When the elementary step COH* → OH* + C* on Ti5Si3(0001) with mixed Si/Ti termination is calculated with optB88-vdW//rev-vdW-DF2 (remark: not checked against measurements; the program warned about an electronic state; an adsorbed atom has sunk below the surface), the reaction energy for separately adsorbed reactants and products is -4.67 eV.
When the reaction HCHO* → CH2* + O* on Ir(111) precovered with 1.9 hfac per nm² (1.61 nm² cell, hfac: hexafluoroacetylacetonate) is calculated with RPBE//rev-vdW-DF2 (remark: not checked against measurements), the reaction energy for separately adsorbed reactants and products is -0.05 eV.